With DD-r²SCAN, we obtain for a nearest-neighbor La_Zr–Sc_Hf pair in ordered Hf₀.₅Zr₀.₅O₂ (Pc, No. 7) (ordered phase of the alloy, minimum-energy defect configuration at each q) (remark: the pair may not be bound; not checked against measurements) a relaxation volume in charge state -2 with the Fermi level at the valence band maximum of 14.7 Å3, an Ω_rel for q = -2 with E_F at the conduction-band minimum of 10.4 Å3, a slope of defect formation energy vs. (001) biaxial tensile strain, charge state -2, Fermi level at VBM of -262 meV/% and a strain derivative of the defect formation energy under uniaxial tension along [100], charge state -2, Fermi level at the VBM of -26 meV/%.
Calculations on a Ga atom (bonded to 3 C, and to N of the surface) of intact adsorbed GaEt3 on bare, distorted (100) surface of cubic TaN (adsorbate coverage of 0.65 per nm²) with r²SCAN+rVV10 (remark: the thin slab distorts; the surface is metastable, as it has a lower form) yield a smallest bond length d(Ga–C) of 1.98 Å, a longest Ga-C bond distance of 2.08 Å, a r(Ga_ads–N_surf) of 2.01 Å and a vertical offset Δz from the highest non-H atom of the pre-adsorption surface of 2.1 Å.
With HSE06, we obtain for a nearest-neighbor Ca_Ga–Mn_Ga pair in wurtzite GaN (P6₃mc, No. 186) (charge -1, spin 2, about Cs symmetry, nucleus: Ga with 4 N at 1.94 to 1.95 Å, 3.14 Å from the atom with the most spin, mean of 2 alike) a ⁶⁹Ga quadrupole coupling constant of -4.26 MHz, a quadrupolar asymmetry parameter η_Q of 0.69, a spin-up minus spin-down electron count in the atom's Voronoi cell of 0.009 electrons, an integrated s spin density inside the atomic PAW sphere of 0.003 electrons, an integrated p spin density inside the atomic PAW sphere of 0.004 electrons and a d contribution to the site's PAW-sphere spin magnetisation of 0.002 electrons.
Calculations on a Ga atom (bonded to 4 O; to 5 O without the defect; 2.02 Å from the defect) at an O vacancy with one H 2.3 Å away (charge +1; as H on metal; the missing O was bonded to 1 In, 1 Ga and 2 Zn; the metals nearest to the vacant site are Ga at 2.0 Å, Zn at 2.2 Å, Zn at 2.4 Å, In at 3.0 Å and Ga at 3.1 Å) in a-InGaZnO₄ with LAK on r²SCAN geometries (remark: such values missed their lab check; a learned potential made the glass) yield a ⁷¹Ga NMR quadrupolar coupling parameter C_Q of 32.2 MHz.
With rev-vdW-DF2, we obtain for SiH2CH3 adsorbed on Si-terminated tetragonal WSi2(112) precovered with 18.5 W per nm² (1.24 nm² cell) (remark: an adsorbed state may be short-lived; the layer is metastable) a sum of net atomic Bader charges over the adsorbate of -0.58 e, an adsorption-induced work function shift Δφ of -0.14 eV and a wavenumber of the stiffest harmonic adsorbate mode of 3028 cm-1.
With PBEsol with a finer k-mesh on r²SCAN+rVV10 geometries, we obtain for a shorted metal-ferroelectric-metal structure of Pca2_1 Hf₀.₅Zr₀.₅O₂(001) with Ti-terminated TiN(111) as top and bottom electrodes (8 cation planes thick, ordered alloy, rock-salt TiN strained to fit the film, single domain, polarization counted from cubic fluorite, with Sn in place of all the outermost cations at its top interface) (remark: not checked against measurements; an interface reacted) an energy asymmetry between the polar states, E(P_up) − E(P_down) of -1.02 J/m².
Calculations on Al(CH₃CH(CH₂)CH₃)2(EtCp)* → Al(CH₃CH(CH₂)CH₃)2* + EtCp* on the Al-terminated (100) surface of NiAl with harmonic transition-state theory on optB88-vdW//rev-vdW-DF2 (remark: the same calculation in rev-vdW-DF2 missed its lab check on barriers; a bond is so stretched that an adsorbate may be little more than its pieces; an adsorbate's ring lies on the surface, and has nearly left its metal; the path may not begin at the reactant's pose; further bonds break past the saddle) yield a log10 of the forward rate coefficient in s⁻¹ at 200 °C of 5.7, a log10 of the forward rate coefficient in s⁻¹ at 300 °C of 7.0 and a log10 of the forward rate coefficient in s⁻¹ at 400 °C of 7.9.
With HSE06 on r²SCAN geometries, we obtain for an extra W atom in organosilicate glass (SiCOH) with one methyl group to three Si (q = +2 e, Fermi level in mid-gap, arithmetic mean over the global-minimum sites of the cells) (remark: not checked against measurements; the glass is a bond-switching model) a solution energy relative to a free W atom of -0.83 eV.
Calculations on SiH₃CH₃* → CH₃* + SiH₃* on Si-terminated TaSi₂(101̄2) with 3.9 N(CH₃)₂ nm⁻² preadsorbed (1.53 nm² surface supercell) with harmonic transition-state theory on optB88-vdW//rev-vdW-DF2 (remark: the same calculation in rev-vdW-DF2 missed its lab check on clean surfaces' barriers; the layer rearranges into a higher form than its reference, and a lower one may exist; only an estimate, as no saddle converged) yield a log10 γ (reaction probability per gas-phase collision with the surface, no blocking by the layer, 300 °C) of -24.1.
With HSE06 ΔSCF, we obtain for a Si atom (bonded to 1 O at 1.65 Å, 1 Br at 2.25 Å, 1 Si at 2.31 Å and 1 Ge at 2.32 Å; bonded to the added Br; 0.8 Å into the Si0.75Ge0.25 from the Si0.75Ge0.25/SiO2 interface at the channel's upper face) at a Si dangling bond (backed by one Ge, one O and one Si) with added Br (charge 0; 0.2 Å into the Si0.75Ge0.25 from the Si0.75Ge0.25/SiO2 interface at the channel's upper face) in a stack of HfO₂/SiO₂/Si₀.₇₅Ge₀.₂₅(001) (channel strained to Si) (remark: atoms' shifts narrowly missed their lab check; one small model of the interface; the alloy is an ordered stand-in; the frozen core made Si's shifts 12% too large in test molecules) a defect-induced shift in the Si 2p binding energy of the same atom of 0.64 eV.
Calculations on B₂H₆/hexagonal La₂O₃(0001) (clean) (coverage 0.83 per nm², reacted: 1 of its B on 1 O, 3 of its H on 1 La, 1 of its B on 1 La, rearranged, and in the adsorbate 1 B-H bond opened) with rev-vdW-DF2//r²SCAN+rVV10 (remark: not checked against measurements; other products may be lower) yield a ΔE_ads, reactive, from the gas phase (exothermic < 0) of -1.57 eV.
With r²SCAN, we obtain for substitutional Mn on the Al site at the Al₃Sc(111)/Ti(0001) coincidence interface (1 solute per 0.87 nm², 1:4 surface unit cell match, twist angle 0°, Ti strain -1.6% and -1.6%) (remark: this method missed its lab check; an idealized interface, with no sites tried inside the Ti; the conductor would break within itself first) a free-surface minus interface segregation energy per solute atom (Rice-Wang, negative = embrittling), with the solute on the Al₃Sc fracture surface of 0.14 eV and a change in work of separation per unit area, solute on the Al₃Sc fracture surface of 0.03 J/m².
With HSE06 (relaxed in HSE06), we obtain for interstitial hydrogen in amorphous indium yttrium oxide (In:Y = 5:1) (per-site values, averaged) (remark: a learned potential made the glass; not checked against measurements; leaves out levels buried in the valence band, so may be too shallow; some of its traps are shallow in r2SCAN, and may ionise in a larger cell) a filled Kohn-Sham defect level relative to the conduction band minimum, charge -1, as a hydroxyl beside two trapped electrons of -0.85 eV.
With r²SCAN+rVV10, we obtain for an interstitial O defect in the near-interface region of an amorphous Al₂O₃/monolayer MoS₂ stack (0.4 Å into the monolayer MoS2 from interface 1, bonded to 1 S at charge 0, bonded to 2 Al + 1 H at charge -2) (remark: one site in one model; includes a wider rearrangement of the stack; the defect moves or rebonds away from this site; not converged with the cell's size; its depth differs with its charge; the same calculation in HSE06 missed its lab check) an effective correlation energy U (negative for negative-U behavior), charge state -1 of -1.40 eV.
With LAK ΔSCF on r²SCAN geometries, we obtain for a Ga atom (with a share of the trapped electrons; neighbours O at 1.84, 1.90 and 2.02 Å; nearest metal Zn at 2.50 Å; 1.49 Å from the defect) at an O vacancy (charge 0; the missing O was bonded to 1 In, 1 Ga and 2 Zn; nearest metals Ga at 1.5 Å, Zn at 1.7 Å, Zn at 2.1 Å, In at 2.4 Å and Zn at 3.4 Å) in amorphous oxide with a metal composition of In:Ga:Zn = 4:2:3 (remark: not checked against measurements; a learned potential made the glass) a Ga 2p core-level binding energy shift relative to the Ga average in the defect-free film of -0.47 eV.
Calculations on a nearest-neighbor Li_Al–Ti_Al pair in wurtzite AlN (charge -2, spin 1/2, about Cs symmetry, nucleus: N with 3 Al at 1.85 to 1.89 Å and 1 Ti at 2.03 Å, 2.03 Å from the atom with the most spin, mean of 2 alike) with HSE06 yield a ¹⁴N HFC principal value A_ii (lowest in magnitude) of -0.08 MHz, a ¹⁴N principal hyperfine coupling constant (middle by magnitude) of -2.90 MHz, a principal ¹⁴N hyperfine coupling constant of largest magnitude of -3.43 MHz and a core-polarization correction to the ¹⁴N Fermi-contact hyperfine coupling of -0.20 MHz.
With HSE06 on r²SCAN+rVV10 geometries, we obtain for antipolar orthorhombic (Pbca) HfO₂ with Mg on 3.12% of cation sites, compensating vacancies on 1.56% and uncompensated vacancies on 1.56% of O sites (0 GPa, Hf₃₁MgO₆₂ quasirandom supercell, single configuration) (remark: not checked against measurements) a ΔE_HOMO relative to the polar Pca2_1 phase, aligned at the anions of -0.06 eV and a ΔE_C relative to the polar Pca21 phase (aligned at the anions) of -0.11 eV.
With ωB97M-V/SMD//B3LYP-D4, we obtain for the formation of Ta(O)(OH)₂(NH₂) and Ta(O)(OH)₂(OOH) from H₂O₂ and Ta(O)(OH)₂(NHTa(O)(OH)₂) in an aqueous medium (undissociated species, c = 1 mol/L, pure H2O as implicit solvent only) (remark: checked against only a few measurements) a ΔG at 25 °C of -31.3 kJ mol⁻¹ and a Δ_rE (electronic) of -25.1 kJ mol⁻¹.
Calculations on the reaction HfHCpCl* → HfH(Cp)* + Cl* on Hf/N-terminated HfN(100) with r²SCAN+rVV10//rev-vdW-DF2 (remark: this method puts whole depositions too far uphill) yield a ΔE_r (each adsorbed species calculated separately) of 0.43 eV.
Calculations on V_O defect in the interface region of HfO₂ on GaN(0001) (a-HfO₂/GaN(0001̄) N-face, interface 2, 1.5 Å into the a-HfO₂, site bonded to 3 Hf) with r²SCAN (remark: one site in one model; the defect moves or rebonds away from this site; the same calculation in HSE06 missed its lab check) yield an E_t − E_v (+1/0), GaN of 1.56 eV.
With ωB97M-V/SMD//B3LYP-D4, we obtain for aqueous-phase rupture of the Sn–O linkage by H₃PO₄ in a tin-oxo photoresist modeled as the cluster Sn(CH₃)₂(OH)-OSn(OH)₂CH₃ (microsolvated by 3 extra waters, 1 mol/L etchant, metal binds the entering ligand first) (remark: this method missed its lab check; rough, as its top isn't a saddle; the metal has fewer neighbors than in many solids, so may react far more easily than its film; the metal may hold too few waters; ωB97M-V's barriers on metals are below measured ones; forms with a further bridge, which can be much lower, were left out) a ΔG‡ component at 25 °C from the electronic energy in vacuum of 32.5 kJ mol⁻¹, an implicit solvation contribution to the free energy barrier at 25 °C of 1.1 kJ mol⁻¹, a zero-point correction to the Gibbs free energy barrier at 25 °C of -2.5 kJ mol⁻¹, a thermal contribution to the activation enthalpy (excluding zero-point energy) at 25 °C of -2.7 kJ mol⁻¹ and an entropic barrier −TΔS‡ at 25 °C of 3.4 kJ mol⁻¹.
With ωB97M-V//ωB97X-D3(BJ) (ωB97X-V for some structures), we obtain for the product complex of the gas-phase reaction MoO2(acac)2 + Si(NH2)3 → MoO(acac)2 + Si(O)(NH2)3 (doublet; second reactant: a molecular model of a K centre, which is a threefold Si with an unpaired electron; surface modeled: silicon nitride; acac: acetylacetonate) (remark: not checked against measurements) a ΔH(298 K) relative to separated reactants of -380.4 kJ mol⁻¹.
Calculations on an O atom (neighbours Zn at 2.10 Å (which has 4 O), In at 2.11 Å (4 O), In at 2.11 Å (6 O), In at 2.32 Å (6 O); 2.59 Å from the defect) at interstitial H (charge -1; as H on metal; nearest metals Zn at 1.9 Å, In at 2.0 Å, Zn at 2.1 Å, Zn at 2.8 Å and In at 3.3 Å) in a-InZnO (In:Zn = 2:1) with HSE06 ΔSCF on r²SCAN geometries (remark: not checked against measurements; a learned potential made the glass; usually not the lowest form at this charge; without the cell's charged background, about 0.2 eV higher per unit of positive charge) yield an O 1s core-level binding energy shift relative to the O average in the defect-free film of -0.40 eV.
Calculations on an O atom (bonded to 1 In and 2 Ga; 2.98 Å from the defect) at interstitial H (charge -1; as H on metal; nearest metals Ga at 1.8 Å, In at 1.9 Å, Ga at 2.2 Å, Ga at 3.2 Å and Ga at 3.3 Å) in amorphous oxide with a metal composition of In:Ga:Zn = 1:4:1 with r²SCAN (remark: not checked against measurements; a learned potential made the glass; usually not the lowest form at this charge; includes a lasting rearrangement of the glass; without the cell's charged background, about 0.2 eV higher per unit of positive charge; with the core hole its sign may differ) yield an O 1s XPS binding energy shift (initial-state approximation) referenced to the mean of all O sites in the defect-free film of -0.16 eV and an initial-state O 1s core-level binding energy shift relative to the same atom in the defect-free structure of -0.05 eV.
Calculations on a bilayer of GaSe-type Ga2SeTe (Se-Ga-Ga-Te from the bottom) in AbbA BccB stacking (stacking written from the bottom layer up, anion sites capitalized) with LDA (remark: not checked against measurements) yield an interlayer distance between facing atomic planes of 3.150 Å, an electrostatic potential of the top vacuum region relative to the bottom one of 540.5 mV, an interlayer shear frequency ω_S in the rigid-layer model of 14.9 cm-1 and an out-of-plane rigid-layer mode frequency of 23.8 cm-1.
Calculations on an O vacancy near the interface of Al2O3 on In-terminated InAs(001) (0.2 Å into the InAs from interface 2, the lower cation-terminated (001) face of InAs against Al2O3, at a site bonded to 1 Al + 2 In) with HSE06 (remark: one site in one model) yield a total spin magnetization in charge state 0 of 0.00 Bohr magnetons and a closest In–In distance across the vacancy at charge 0 of 2.97 Å.
With LAK on r²SCAN geometries, we obtain for a Ga atom (bonded to 5 O at 1.84 to 2.02 Å) in a-InGaO (In:Ga = 1:2) (melt-quench model no. 5, without defects) (remark: such values missed their lab check; a learned potential made the glass) a ⁷¹Ga NMR quadrupolar coupling parameter C_Q of -9.4 MHz.
Calculations on the band of the symmetric Si-C stretch of CH3 bonded to Si (one mode per cell) at the reacting site before the step O-H* + O-SiMe2(NMe2)* → (O)2SiMe2* + HNMe2 (earlier: SiMe2(NMe2)2 binds at O-H and loses NMe2 as HNMe2) on amorphous SiO₂ with 4.1 OH/nm² (1.5 nm² supercell) with PBEsol (remark: not checked against measurements; one small patch, and a learned potential made the glass; less sure, as it couples to atoms that were held; rough, from few k-points) yield an IR intensity per cell summed over both in-plane directions of 140 km/mol.
Calculations on the Co_Ge defect in diamond-cubic Ge (Fd3̄m, No. 227) (charge state q = 0, spin S = 1/2) with PBEsol (remark: from a small supercell, whose images affect the defect strongly) yield a Co-Ge bond length (3 nearest Ge atoms) of 2.28 Å and a 4th shortest Co–Ge interatomic distance of 2.28 Å.
Calculations on O-adsorbed InP(110) (θ = 16.3 O/nm², initially adsorbate-free surface) (surface unit cell of 1.47 nm²) with r²SCAN+rVV10 (remark: a rebuilt layer, which a real surface needn't reach; from a provisional projection) yield a mean P–O ICOHP for added O bonded to 1 In and 1 P of -11.43 eV, an ICOBI O–P bond order averaged over added O with 1 In and 1 P neighbors of 0.93, a mean O-In ICOHP for added O bonded to 1 In and 1 P of -4.37 eV and an average O–In bond order (ICOBI) for added O coordinated to 1 In and 1 P of 0.52.
Calculations on gaseous AlMe3(CO) (name: carbonyltrimethylaluminium) with binary-encounter-Bethe (BEB) theory on Hartree-Fock orbitals with an ωB97M-V threshold (remark: this method missed its lab check) yield a maximum total electron-impact ionization cross section of 15.0 Å².
With RPBE//r²SCAN+rVV10, we obtain for the etch reaction MnCl2(s) + 2 PEt3(g) → MnCl2(PEt3)2(g) of bulk solid phase of MnCl₂ (R-3m) (remark: only r2SCAN+rVV10 has a lab check's verdict) an overall ΔE per removed atom of -0.58 eV.